crystal	space group	case	method	result
elpasolite Cs2AgInCl6	-	substitutional Se impurity at the Cl site (SeCl), 8.33% Se substitution	GGA-PBE	lattice parameter a 10.70 Å; ⟨d⟩ from the doped site to its 2 NNs 2.642 Å; change in average atomic volume 1.459 %
GaAl2P2As	Imm2, No. 44	(010)-oriented surface, 7.8 Å thick film	GGA-PBEsol	surface energy σ 0.89 J/m²
orthorhombic BaCl2	Pnma	(010) surface, 9.4 Å film	rVV10	calculated minimum direct energy gap 4.854 eV
CoNi6	C2/m	-	GGA-PBEsol	smallest interatomic separation 2.437 Å